Simulation summary

Formula, System, Method, Remark, "Classical electron trapping barrier from configuration-coordinate potential energy curves, defect charge 0 before capture [eV]"
zincblende InP, "Ge on the P site (Ge_{P}), total magnetic moment 1 μB for q = 0 and 0 μB for q = -1", HSE06, "such barriers missed their lab check, and real ones can be far lower", 0.47